{"compound": "CsCl-type ruthenium monosilicide", "space_group": "Pm-3m", "method": "DFT (r2SCAN)", "mean atomic volume [Å3/atom]": 12.4}